Calculated properties

formula  space group  case  method  volume per atom [Å³ per atom]
Al2AuCuSe4  I-4  pressure: 2 GPa  HSE06  22.4